DFT results

When NbAlC2 (R-3m) is calculated with WC, the DOS within ~0.2 eV of E_F is 0.191 states/eV per atom and the mean carrier speed at the Fermi energy is 6.747 10⁵ m/s.
We ran hybrid DFT (HSE06) on FeCuAl (P4/nmm) and found that its DOS within ~0.2 eV of E_F is 0.261 states/eV per atom, its electron spin polarization in an energy window around E_F is -21.15 % and its maximum local spin moment is 2.875 μ_B.
We ran AM05 on a NiTiZr2(110) slab (P4mm) (8.7-Å-thick slab) and found that its DOS within ~0.2 eV of E_F is 1.123 states/eV per atom.
When the (100) surface of La3Ni (Pnma) (7.0 Å film) is calculated with DFT (PBEsol), the DOS within ~0.2 eV of E_F is 1.214 states/eV per atom.
We ran DFT (PBEsol) on AgGdMg (P-62m) (remark: not the ground state) and found that its DOS within ~0.2 eV of E_F is 1.138 states/eV per atom, its electron spin polarization in an energy window around E_F is -13.58 % and its maximum local spin moment is 7.080 μ_B.
We ran DFT (r2SCAN) on a CuWTa2(110) slab (P4/mmm) (6.9-Å-thick slab) and found that its DOS within ~0.2 eV of E_F is 0.785 states/eV per atom.
When a Zn2AgSc4Mg(11-20) slab (R-3m) (11.9-Å-thick slab) is calculated with DFT (r2SCAN), the DOS within ~0.2 eV of E_F is 0.934 states/eV per atom.
When TaNb5W2 (I4/mmm) is calculated with hybrid DFT (HSE06), the DOS within ~0.2 eV of E_F is 0.936 states/eV per atom.
When the (10-10) surface of CaMgIn (P-62m) (13.8 Å film) is calculated with vdW-DF2 (remark: doubtful), the DOS within ~0.2 eV of E_F is 0.640 states/eV per atom.
We ran hybrid DFT (HSE06) on the (001) surface of Pt3Si (Pnma) (8.3 Å film) and found that its DOS within ~0.2 eV of E_F is 0.403 states/eV per atom.
When Cu4Pd5W (P4/mmm) is calculated with WC, the DOS within ~0.2 eV of E_F is 0.622 states/eV per atom.
We ran hybrid DFT (HSE06) on the (001) surface of Sc2SiSe (Cmcm) (5.6 Å film) and found that its DOS within ~0.2 eV of E_F is 0.537 states/eV per atom.
We ran WC on a (010)-cut slab of In5AgLa6 (≈8-Å-thick layer, film plane {110} in the underlying cubic frame) and found that its DOS within ~0.2 eV of E_F is 1.299 states/eV per atom.
We ran DFT (PBEsol) on In2Ge (Fm-3m) (remark: doubtful) and found that its DOS within ~0.2 eV of E_F is 0.235 states/eV per atom.
When Zn2Ag2Ba (I4/mmm) is calculated with DFT (PBEsol), the DOS within ~0.2 eV of E_F is 0.450 states/eV per atom, the arithmetic mean of the Voigt and Reuss shear moduli is 14.16 GPa, the Young's modulus (Voigt–Reuss–Hill average) is 39.10 GPa, the elastic stiffness constant C11 is 86.43 GPa, the elastic stiffness constant C12 is 27.11 GPa and the elastic stiffness constant C13 is 49.00 GPa.
When an AuPt2Te3(0001) slab (P-3m1) (5.1-Å-thick slab) is calculated with DFT (PBEsol), the DOS within ~0.2 eV of E_F is 0.362 states/eV per atom.
When a NiMnSrAs2(100) slab (I-4m2) (8.0-Å-thick slab) is calculated with DFT (LDA), the DOS within ~0.2 eV of E_F is 0.684 states/eV per atom, the electron spin polarization in an energy window around E_F is -13.62 % and the maximum local spin moment is 2.524 μ_B.
When the (001) surface of CaAuGa (C2/m) (10.7 Å film) is calculated with DFT (PBEsol), the DOS within ~0.2 eV of E_F is 0.420 states/eV per atom.
We ran DFT (PBEsol) on Pd6La2B (R-3m) and found that its DOS within ~0.2 eV of E_F is 0.319 states/eV per atom.
We ran r2SCAN+SOC on a Pd2Mo3N(001) slab (P4_132) (6.8-Å-thick slab) and found that its DOS within ~0.2 eV of E_F is 0.701 states/eV per atom.
When an AlHf4C2Se(11-20) slab (P-6m2) (6.6-Å-thick slab) is calculated with DFT (LDA), the DOS within ~0.2 eV of E_F is 0.585 states/eV per atom.
We ran DFT (PBEsol) on a (11-20)-cut slab of PdBaAs (≈9 Å thick, Pd → Co substitution at the outermost Pd sites) and found that its DOS within ~0.2 eV of E_F is 0.877 states/eV per atom, its electron spin polarization in an energy window around E_F is -44.06 % and its maximum local spin moment is 1.589 μ_B.
We ran hybrid DFT (HSE06) on a PdIr2Si2(100) slab (P4/mbm) (14.0-Å-thick slab) and found that its DOS within ~0.2 eV of E_F is 0.320 states/eV per atom.
When the (11-20) surface of HfAuAl (P-6m2) (6.6 Å film) is calculated with hybrid DFT (HSE06), the DOS within ~0.2 eV of E_F is 0.475 states/eV per atom.